Li4Mn2Br7Cl in Imm2, no. 44, intermediate pair configuration
functional: mBEEF
cell spin magnetic moment: 20 μ_B
largest atomic spin magnetic moment: 4.565 μ_B

ZnSO4 in Pnma, As substituting for O (site 2 of 3), 6.25% As
functional: PBEsol+U
cell spin magnetic moment: 1 μ_B
largest atomic spin magnetic moment: 0.284 μ_B

HfTe3 in P21/m, V substituting for Hf, 1 in 8
functional: r2SCAN+rVV10
remark: doubtful
cell spin magnetic moment: 0.877 μ_B

Sr4HgPb2 in R-3m, Ga substituting for Pb, 1 in 8
functional: DFT-PBEsol
remark: doubtful
cell spin magnetic moment: 0.270 μ_B
largest atomic spin magnetic moment: 0.057 μ_B

Cs3RhF6 in R-3, Ba substituting for Cs (site 1 of 2), 1 in 9
functional: DFT-PBEsol
cell spin magnetic moment: 1 μ_B
largest atomic spin magnetic moment: 0.380 μ_B

GdCuO2 in P63/mmc, Ce substituting for Gd, 1 in 8
functional: PBEsol+SOC
remark: doubtful
cell spin magnetic moment: 49.33 μ_B
largest atomic spin magnetic moment: 6.709 μ_B
magnitude of the largest atomic orbital magnetic moment: 0.405 μ_B

HgO in C2/c, Cu substituting for Hg, 1 in 18
functional: r2SCAN+D3(BJ)
cell spin magnetic moment: 1 μ_B
largest atomic spin magnetic moment: 0.622 μ_B

Nb3Sb2Te5 in I-43m, no. 217, point defect Pb_Sb, on 1 of 8 sublattice sites
functional: optB86b-vdW
cell spin magnetic moment: 0.900 μ_B
largest atomic spin magnetic moment: 0.136 μ_B